## TlMgO6Cl (P312)
SCAN results
calculated energy gap: 0.0 eV

## Co3NbGe2 (P6_3/mmc)
r2SCAN meta-GGA results
power reflection coefficient at 589 nm: 56.04 %
RI at 589 nm: 4.564
absorption index k at 589 nm: 3.251
RI at 193 nm: 2.256
absorption index k at 193 nm: 2.196

## TcHgF6 (C2/m)
r²SCAN+D3(BJ) results
cell length a: 5.515 angstrom
density: 5.962 g cm⁻³
mean NN distance: 1.963 angstrom
β angle of the conventional unit cell: 102.5 deg
shortest F nearest-neighbour distance: 1.855 angstrom
longest F–neighbour distance in the first coordination sphere: 1.946 angstrom

## Sn2Co2Cu (Pmma), biaxially strained by +1.6% in the (100) plane, cell otherwise fixed
optB88-vdW results
calculated energy gap: 0.0 eV

## PtUGe (P-62m)
PET-OMat-S (machine-learned potential) results
bulk modulus K: 118 GPa

## Zn3Mg2SSe4 (R3m)
GGA-PBEsol results
hole effective mass (harmonic mean over directions): 0.303 m0

## Sn2In3PdAg2Cu4 (Pm)
HSE12s results
calculated energy gap: 0.0 eV

## SiBr3At (Pmn2_1)
DD-r²SCANH results
calculated Eg^dir: 5.872 eV

## CrCs4GeBr12 (R-3m)
DFT-LDA results
near-Fermi-level density of states (DOS, window half-width ≈ 0.4 eV): 0.755 states/eV per atom
spin polarisation in the vicinity of the Fermi level: 29.91 %
largest single-site spin moment (m_max): 2.355 μ_B

## V2CuLaO7Cl (P4/mmm)
HSE06 hybrid DFT results
magnetic moment: 0.1 Bohr magnetons per atom

## Mn3TeO6 (R-3)
r2SCAN meta-GGA results
remark: doubtful: two programs disagree under PBEsol
power reflection coefficient at 589 nm: 13.20 %
RI at 589 nm: 2.134
absorption index k at 589 nm: 0.109

## Ba2BiSb3S8 (Cm)
MS-PBEl results
remark: doubtful: it includes the strain energy of another functional's geometry
ΔEf: -0.8 eV/atom